Task: estimate the r2SCAN result for an O atom (bonded to 2 In, 1 Ga and 1 Zn; 3.33 Å from the defect) at an O vacancy holding two H (charge 0; as two H on metals; the missing O was bonded to 1 In, 1 Ga and 1 Zn; nearest metals Ga at 1.9 Å, Zn at 2.3 Å, In at 2.5 Å, Ga at 2.8 Å and Ga at 3.1 Å) in amorphous InGaZnO4 (remark: such values missed their lab check; a learned potential made the glass; includes a lasting rearrangement of the glass).
Answer: C_Q (e²qQ/h) of ¹⁷O 0.69 MHz and asymmetry parameter η of the electric field gradient tensor 0.38